Calculations on the Zn(Mn) defect (site 3 of 4) in cubic Mn (manganese metal) (I-43m, no. 217) (1 in 29) with r2SCAN (remark: doubtful: the cells may be in different spin or electronic states, so their differences needn't come from the stated change) yield a substitutional energy of 0.5 eV.

With r²SCAN+SOC, we obtain for Te substituting for Se (next to 3 Ba and 3 La) in BaLa2Se3 (P-3m1) (1 in 12) a N(E) within ~0.4 eV of E_F of 0.448 states/eV per atom.

With r2SCAN, we obtain for the Pd(Si) defect in tetragonal Hf2Si (dihafnium silicide) (I4/mcm, no. 140) (1 in 8) a substitutional energy of 1.6 eV.

Calculations on monoclinic La5Ni5Cu2 (C2/m, no. 12) with HSE06 yield a N(E) within ~0.4 eV of E_F of 0.535 states/eV per atom.

With LDA, we obtain for the (1 1 0) surface plane of tetragonal BaYPt2 (P4/mmm, no. 123) (10.1 Å film) a WF of 2.8 eV.

With PBEsol, we obtain for Hf2PtGe2 (C2/m) (remark: without LO-TO splitting) a highest-frequency Γ mode without LO–TO splitting of 263 cm-1.

With MACE-MPA-0 (machine-learned potential), we obtain for rhombohedral La6Li6BiSb7 (R3, no. 146) a formation energy of -0.8 eV atom⁻¹.

Calculations on the Lu(Sc) defect (site 2 of 2) in tetragonal Sc8GeAs5 (I-4, no. 82) (1 in 16) with PBEsol yield a N(E) within ~0.4 eV of E_F of 0.839 states/eV per atom.